First-principles data

* amorphous In-Zn-O with In:Zn = 1:5, Zn atom (bonded to 5 O at 2.03 to 2.28 Å), quenched structure 5, no defects: DFT-r2SCAN (remark: such values missed their lab check; a learned potential made the glass) ⁶⁷Zn quadrupole coupling C_Q (eQV_zz/h) 17.9 MHz, asymmetry parameter η of the electric field gradient tensor 0.39
* amorphous In-Zn-O with In:Zn = 1:2, Zn atom (bonded to 4 O; 1.99 Å from the defect) at an O vacancy (charge +2; the missing O was bonded to 2 In and 2 Zn; nearest metals Zn at 1.9 Å, In at 1.9 Å, Zn at 2.0 Å, In at 2.5 Å and Zn at 3.0 Å): DFT-r2SCAN (remark: such values missed their lab check; a learned potential made the glass) ⁶⁷Zn quadrupole coupling C_Q (eQV_zz/h) 21.5 MHz, asymmetry parameter η of the electric field gradient tensor 0.44